crystal, space group, functional, remark, result
FeCoAs2, Cm, r²SCAN, -, gain of a spin spiral over the lowest collinear order 0.0 meV per magnetic atom; twist of the spin spiral 0 ° per nm; angle from collinear of the spiral's nearest spins that turn 0.00 °; share of a twist's cost that competing couplings take away 45 %
Al2O2(CO3), P21/c, r²SCAN+rVV10, -, net magnetic moment 0.00 μB/atom
Cu2Mn3GaO8, P43212, r²SCAN+rVV10, the magnetic order is undecided, largest atomic moment 3.35 μB; magnetisation 0.00 T; lead of parallel spins over the best other order -12 meV per magnetic atom
NiCu3, R-3m, r²SCAN, the magnetic order is undecided, net magnetic moment 0.00 μB/atom
NiIn2Sb3, P3, r²SCAN+rVV10, -, calculated band gap 0.00 eV
Cu3FeGaRh3O9, P3m1, r²SCAN+U, -, gain of a spin spiral over the lowest collinear order 21.6 meV per magnetic atom; twist of the spin spiral 768 ° per nm; period of the spin spiral 5 Å; angle from collinear of the spiral's nearest spins that turn 60 °
Ca2AlVO6, I41/a, r²SCAN, -, net magnetic moment 0.00 μB/atom
BiSbS, P3m1, r²SCAN+rVV10, -, formation energy -0.21 eV/atom